| formula | symmetry | system | functional | remark | lowest optical phonon at the zone centre (negative if imaginary) [cm⁻¹] |
|---|---|---|---|---|---|
| ordered Hg0.25Zn0.75S | P3m1, No. 156 | - | MACE-MPA-0 (machine-learned potential) | - | 33.49 |
| magnesium cadmium zinc oxide (Mg2CdZnO4) | P4mm, No. 99 | +0.8% axial strain in the [110] direction | GGA-PBEsol | - | 91.26 |
| HgC2Se2 | Pc, No. 7 | - | PET-OMAD-S (machine-learned potential) | - | 26.58 |
| rubidium yttrium molybdenum oxide (RbYMo2O6) | P4/mmm, No. 123 | - | PET-OMat-S (machine-learned potential) | - | -118.8 |
| PbCl2 (lead dichloride) | P63mc, No. 186 | - | rev-vdW-DF2 | - | 24.90 |
| rutile stannic oxide | P42/mnm, No. 136 | +3% equibiaxial strain in (001), other strain components zero | RPBE | - | 131.2 |
| LiAsF4 | C2/m, No. 12 | - | r2SCAN+D3(BJ) | - | -292.1 |
| Co2PtCuAl2 | P-4m2 | - | MACE-MPA-0 (machine-learned potential) | - | -46.53 |
| ordered Zr0.5Hf0.5C | R-3m, No. 166 | - | GGA-PBEsol | - | 165.5 |
| Cs2TeCl6 (cesium hexachlorotellurate) | Fm-3m, No. 225 | lattice fixed to that of Rb2TeCl6 | r²SCAN | - | 54.60 |
| magnesium zinc gallium nitride (Mg3Zn3Ga4N8) | C2, No. 5 | - | PET-OMat-S (machine-learned potential) | - | 44.07 |
| CsICl2 (caesium dichloroiodide) | R-3m, No. 166 | +1.5% shear, axes [0001] and [1-100] | MACE-MPA-0 (machine-learned potential) | - | 31.13 |
| Cd2PbSe3 | I-4m2 | - | PBE+D3(BJ) | - | 15.42 |
| strontium cadmium fluoride (Sr3CdF8) | Pm-3m, No. 221 | - | PET-MAD-S 1.6 (machine-learned potential) | - | 51.60 |
| hafnium molybdenum nitride (HfMoN2) | P-6m2, No. 187 | -4.5% equibiaxial strain in (0001), other strain components zero | PET-OMAD-S (machine-learned potential) | - | 70.44 |
| intermetallic NiRu | P4/mmm, No. 123 | lattice fixed to that of NiFe | GGA-PBEsol | - | 229.7 |
| KBiF6 (potassium hexafluorobismuthate) | P42/mcm, No. 132 | - | SevenNet-l3i5 (machine-learned potential) | - | -34.40 |
| double perovskite Cs2CuBiCl6 | - | 4 GPa | GGA-PBEsol | - | 40.66 |
| intermetallic MnPt2Co9 | P-3m1, No. 164 | - | SevenNet-l3i5 (machine-learned potential) | - | 43.03 |
| wurtzite gallium(III) arsenide | P63mc, No. 186 | under uniaxial strain of +1.5% in the [0001] direction, other dimensions fixed | r²SCAN | - | 62.31 |
| cubic titanium(IV) sulfide | Fd-3m, No. 227 | 2 GPa | GGA-PBE | - | 39.23 |
| AlOCl | Pmmn | +2% uniaxial strain along [100] | MACE-MPA-0+D3(BJ) (machine-learned potential) | - | 111.9 |
| Cu3TaSe4 (copper tantalum selenide) | P-43m, No. 215 | - | PET-OMAD-S (machine-learned potential) | - | 72.22 |
| PtS2 (platinum(IV) sulfide) | P-3m1, No. 164 | (0001) plane strained biaxially by +2% | r2SCAN+rVV10 | doubtful: it relaxed to a cell whose proportions differ from the given one's by over 8% | 293.4 |